We ran r2SCAN+rVV10 on the reaction O-GaMe2* + O → O-GaOMe* + Me (ligand's substitution by a radical; following O-H* + GaMe3 → O-GaMe2* + CH4; the grafted Ga is bonded to one O and one OH of the surface) on hydroxylated β-Ga<sub>2</sub>O<sub>3</sub>(010) with a terminal-OH coverage of 5.8 per nm² and a bridging-OH coverage of 5.8 per nm² (A = 1.37 nm² per surface cell) and found that its d(Ga-O) of the new bond, product is 1.87 angstrom.